formula & symmetry & system & theory & substitution energy [eV] \\
\hline
Ba3ZrHf2O9 & P4/mmm & Nb substituting for Hf, 1 in 4 & DFT-r2SCAN & 3.19 \\